Crystal  Symmetry  Theory  Remark  Result
NiNaSe₂  C2/c, no. 15  GGA-PBE  doubtful: it includes the strain energy of another functional's geometry  enthalpy of formation -0.47 eV/atom
In3AsSb2  Imm2  GGA-PBEsol  -  lowest optical phonon frequency at Γ (imaginary shown as negative) 38.45 cm⁻¹